{"compound": "CaCu2Sn2 intermetallic", "space_group": "C2/m, No. 12", "system": "-1% uniaxial strain along [001]", "method": "MACE-MPA-0 (machine-learned potential)", "remark": "without LO-TO splitting", "highest phonon wavenumber at q = 0 (without LO–TO splitting) [1/cm]": 198}
{"compound": "KAgSnCl6 (potassium silver tin chloride)", "space_group": "P312, No. 149", "method": "HSE06 hybrid DFT", "remark": "without LO-TO splitting", "highest phonon wavenumber at q = 0 (without LO–TO splitting) [1/cm]": 301}